Simulation summary

rhombohedral Bi$_{2}$Te$_{3}$ (0001)/TiO$_{2}$ (100) (P4$_{2}$/mnm) heterojunction by r2SCAN+rVV10 with HSE06 band edges => valence band offset ΔE$_{v}$ (positive if lower in TiO$_{2}$) 2.75 eV, conduction band offset ΔE$_{c}$ (positive if lower in TiO$_{2}$) -0.54 eV
cubic Ge (100)/rhombohedral KLaS$_{2}$ (10$\bar{1}$4) heterojunction by r2SCAN+rVV10 with HSE06 band edges (remark: this method missed its lab check) => valence band offset ΔE$_{v}$ (positive if lower in KLaS$_{2}$) 2.60 eV, conduction band offset ΔE$_{c}$ (positive if lower in KLaS$_{2}$) -0.17 eV
R-3m NaYS2(0001) on R3m GeTe(11-20) by r2SCAN+rVV10 with HSE06 band edges (remark: this method missed its lab check) => valence band offset ΔE$_{v}$ (positive if lower in GeTe) 0.03 eV
cubic C (111)/orthorhombic MgB$_{4}$ (100) heterojunction by r2SCAN+rVV10 with HSE06 band edges => valence band offset ΔE$_{v}$ (positive if lower in MgB$_{4}$) -1.69 eV, conduction band offset ΔE$_{c}$ (positive if lower in MgB$_{4}$) 2.95 eV
Fm-3m AgCl(111) on R-3m Bi2Te3(0001) by r2SCAN+rVV10 with HSE06 band edges => valence band offset ΔE$_{v}$ (positive if lower in Bi$_{2}$Te$_{3}$) 0.11 eV, conduction band offset ΔE$_{c}$ (positive if lower in Bi$_{2}$Te$_{3}$) 2.38 eV
P-3m1 HfS2(0001) on Cc Ga2S3(010) by r2SCAN+rVV10 with HSE06 band edges => valence band offset ΔE$_{v}$ (positive if lower in Ga$_{2}$S$_{3}$) 0.19 eV, conduction band offset ΔE$_{c}$ (positive if lower in Ga$_{2}$S$_{3}$) -0.94 eV
tetragonal Bi$_{2}$OS$_{2}$ (001)/cubic InSb (110) heterojunction by r2SCAN+rVV10 with HSE06 band edges => valence band offset ΔE$_{v}$ (positive if lower in InSb) -0.76 eV, conduction band offset ΔE$_{c}$ (positive if lower in InSb) -0.16 eV
tetragonal AgInS$_{2}$ (101)/tetragonal CdGeAs$_{2}$ (101) heterojunction, fit 2 by r2SCAN+rVV10 with HSE06 band edges (remark: this method missed its lab check) => valence band offset ΔE$_{v}$ (positive if lower in CdGeAs$_{2}$) -0.57 eV, conduction band offset ΔE$_{c}$ (positive if lower in CdGeAs$_{2}$) 0.43 eV
orthorhombic Rh$_{2}$S$_{3}$ (100)/orthorhombic Zn$_{2}$SnO$_{4}$ (001) [spinel (100)] heterojunction by r2SCAN+rVV10 with HSE06 band edges => valence band offset ΔE$_{v}$ (positive if lower in Zn$_{2}$SnO$_{4}$) 1.30 eV, conduction band offset ΔE$_{c}$ (positive if lower in Zn$_{2}$SnO$_{4}$) -0.38 eV
tetragonal LaOCl (001)/hexagonal CaAgP (10$\bar{1}$0) heterojunction by r2SCAN+rVV10 with HSE06 band edges => valence band offset ΔE$_{v}$ (positive if lower in CaAgP) -4.52 eV, conduction band offset ΔE$_{c}$ (positive if lower in CaAgP) 0.94 eV
trigonal CaZn$_{2}$As$_{2}$ (0001)/rhombohedral CrGeTe$_{3}$ (0001) heterojunction by r2SCAN+rVV10 with HSE06 band edges => valence band offset ΔE$_{v}$ (positive if lower in CrGeTe$_{3}$) 0.30 eV, conduction band offset ΔE$_{c}$ (positive if lower in CrGeTe$_{3}$) 0.96 eV
R-3m Bi2Te3(0001) on Fm-3m MgSe(100) by r2SCAN+rVV10 with HSE06 band edges => valence band offset ΔE$_{v}$ (positive if lower in MgSe) 0.11 eV, conduction band offset ΔE$_{c}$ (positive if lower in MgSe) -2.34 eV